First-principles data

A neutral Hg vacancy (V_Hg) in Hg₃Li in P6₃/mmc, #194 (cell size N_atoms = 24) was studied in PBE, where its density of states within about 0.4 eV of the Fermi level equals 0.320 states/eV per atom.
Fe₄CoPdNi₂ in Amm2, #38 was studied in PBEsol, where its density of states within about 0.4 eV of the Fermi level equals 1.021 states/eV per atom, its spin polarisation near the Fermi level equals -45.79 % and its largest spin moment on one atom equals 2.628 μB.
SnGeCSi₅ in Cm, #8 was studied in r²SCAN, where its density of states within about 0.4 eV of the Fermi level equals 0.121 states/eV per atom and its highest zone-centre vibration of the computed cell equals 717.8 cm⁻¹.
Within LDA, an ultrathin sheet of Hf₂V₂S₃Se₅ is found to have a density of states within about 0.4 eV of the Fermi level of 0.495 states/eV per atom, a spin polarisation near the Fermi level of 13.88 % and a largest spin moment on one atom of 0.562 μB.
Within PBEsol, α-Sn in Fd-3m is found to have a density of states within about 0.4 eV of the Fermi level of 0.089 states/eV per atom.
HfTiH₂ in Pm, #6 was studied in revPBE, where its density of states within about 0.4 eV of the Fermi level equals 0.567 states/eV per atom.
Bi3Sb in Fm-3m was studied in PBE (remark: doubtful), where its density of states within about 0.4 eV of the Fermi level equals 0.602 states/eV per atom.
Within PBE, In on the Sn site (In_Sn) in CdSnPBi in R3m, #160 (1 in every 7 substituted) is found to have a density of states within about 0.4 eV of the Fermi level of 0.155 states/eV per atom.
Within PBE, an ultrathin sheet of ZrSnS₂Te₂ is found to have a density of states within about 0.4 eV of the Fermi level of 0.290 states/eV per atom.
Within PBEsol, Sr₂HfRuO₆ in I4/m, #87 is found to have a density of states within about 0.4 eV of the Fermi level of 0.290 states/eV per atom, a spin polarisation near the Fermi level of -65.30 % and a largest spin moment on one atom of 1.059 μB.
A neutral Al vacancy (V_Al) in MnNiAl₂ in P4/mmm, #123 (cell size N_atoms = 32) was studied in PBEsol, where its density of states within about 0.4 eV of the Fermi level equals 0.608 states/eV per atom, its spin polarisation near the Fermi level equals -31.90 %, its net spin moment of the cell equals 9.861 μB and its largest spin moment on one atom equals 2.035 μB.
Sb on the Te site (Sb_Te) (site 4 of 5) in W₄Se₃Te₅ in Pm, #6 (doped with 20% antimony) was studied in PBE+D3(BJ), where its density of states within about 0.4 eV of the Fermi level equals 0.385 states/eV per atom.
Within r²SCAN, Mg₅In in P6̄2m, #189 is found to have a density of states within about 0.4 eV of the Fermi level of 0.360 states/eV per atom.
AlB₂P₂As in Cm, #8 ((101̄0) biaxial strain ε_∥ = +3%, ordered-cell indexing) was studied in PBEsol, where its density of states within about 0.4 eV of the Fermi level equals 0.268 states/eV per atom.
Within r²SCAN, Al on the Ge site (Al_Ge) in IrPdGe in P4/nmm, #129 (1 in every 8 substituted) is found to have a density of states within about 0.4 eV of the Fermi level of 0.624 states/eV per atom.
Within PBE+D3(BJ), a neutral Te vacancy (V_Te) (next to 3 Nb) in WNbSe₂Te₂ in P3m1, #156 (cell size N_atoms = 24) is found to have a density of states within about 0.4 eV of the Fermi level of 0.265 states/eV per atom.
Fe₂CoNi in P4/mmm, #123 was studied in PBE, where its density of states within about 0.4 eV of the Fermi level equals 0.984 states/eV per atom, its spin polarisation near the Fermi level equals -43.36 % and its largest spin moment on one atom equals 2.569 μB.
Within PBE+D3(BJ), a neutral Se-on-W antisite (Se_W) (site 1 of 2) in NbW₂MoSe₈ in Pmm2, #25 (cell size N_atoms = 24) is found to have a density of states within about 0.4 eV of the Fermi level of 0.243 states/eV per atom.
Within LDA, a neutral W-on-Nb antisite (W_Nb) (next to 6 S) in Nb₂W₂S₇Se in P3m1, #156 (cell size N_atoms = 36) (remark: doubtful: the average over energy may be far from the value at the Fermi level itself, and can even change the other way) is found to have a density of states within about 0.4 eV of the Fermi level of 0.330 states/eV per atom.
P on the Sn site (P_Sn) (next to 4 Si) in Si₃GeSn₂ in P3m1, #156 (doped with 25% phosphorus) was studied in PBE (remark: doubtful), where its density of states within about 0.4 eV of the Fermi level equals 0.157 states/eV per atom.
Within PBEsol, a neutral Y vacancy (V_Y) in C14 Mg₂Y (cell size N_atoms = 36) is found to have a density of states within about 0.4 eV of the Fermi level of 1.065 states/eV per atom.
Ge on the As site (Ge_As) (8-fold site) in Hf₂SiAs₃ in P4̄m2, #115 (1 in every 12 substituted) was studied in PBEsol, where its density of states within about 0.4 eV of the Fermi level equals 0.281 states/eV per atom.
Within r²SCAN, a neutral Ge vacancy (V_Ge) in GeSi₂C₂Sn in Cm, #8 (cell size N_atoms = 36) is found to have a density of states within about 0.4 eV of the Fermi level of 0.098 states/eV per atom.
Within SCAN, a neutral Ga vacancy (V_Ga) in Li₃Ga₂ in R3̄m, #166 (cell size N_atoms = 35) is found to have a density of states within about 0.4 eV of the Fermi level of 0.241 states/eV per atom.